[PBEsol] CdGeTeO6 (P-31m, trigonal): formation energy = -1.20 eV per atom
[LDA] BaMgAu (P-62m, hexagonal) (remark: doubtful: it includes the strain energy of another functional's geometry): formation energy = -0.54 eV per atom